DFT results

[r²SCAN] Re3Fe (space group No. 139), (111) surface plane: surface energy = 3.12 J/m2
[r²SCAN] α-cristobalite GeO2: net moment = 0.00 μB/atom